{"compound": "Ba4La2Cu5TaO14", "space_group": "P4/mbm, #127", "system": "(100) surface", "method": "GGA-PBEsol", "γ_surf [J m⁻²]": 1.09}